Calculated properties

## C4H5BrClN3 in P-1
HLE17 results
remark: doubtful
m<sub>h</sub>* (harmonic average over directions): 2.380 m0

## NaCP in Cm, no. 8, 0.5 GPa
LDA results
remark: doubtful
m<sub>h</sub>* (harmonic average over directions): 1.570 m0

## zinc cadmium tin oxide ZnCdSn<sub>4</sub>O<sub>6</sub> in Pm, no. 6
r2SCAN results
m<sub>h</sub>* (harmonic average over directions): 1.420 m0

## Na2AuGaF6 in C2/m, +1% biaxial strain in the (100) plane, other dimensions held
r2SCAN results
remark: doubtful
m<sub>h</sub>* (harmonic average over directions): 5.141 m0

## C<sub>6</sub>H<sub>7</sub>NO<sub>3</sub> in P2<sub>1</sub>/m, no. 11, 3 GPa
HSE03 results
remark: doubtful
m<sub>h</sub>* (harmonic average over directions): 1.887 m0

## ScSbSe3, sheet, +0.8% biaxial strain in its plane
r2SCAN results
m<sub>h</sub>* (harmonic average over directions): 0.419 m0
E<sub>strained</sub> − E<sub>unstrained</sub>: 1.015 meV atom⁻¹
avg. in-plane σ<sub>2D</sub> (tension > 0): 0.821 N/m

## AlGaPbBr6 in R3, -0.5% uniaxial strain along [11-20]
rev-vdW-DF2 results
m<sub>h</sub>* (harmonic average over directions): 1.227 m0
E<sub>strained</sub> − E<sub>unstrained</sub>: 0.064 meV atom⁻¹
applied uniaxial stress (σ > 0 for tension): -0.074 GPa

## C<sub>5</sub>N<sub>4</sub> in R3c, no. 161, biaxial ε<sub>∥</sub> = +1%, (11-20) plane
rev-vdW-DF2 results
remark: doubtful: two programs disagree under rev-vdW-DF2
m<sub>h</sub>* (harmonic average over directions): 3.103 m0